First-principles data

- Sr3CaPb12 (Im-3m, cubic): PET-OMAD-S (machine-learned potential) (remark: doubtful: the cell and its end members may not have kept one structure) energy of mixing ΔE_mix (reference states: SrPb3 and CaPb3, both in space group Pm-3m) -0.46 meV/atom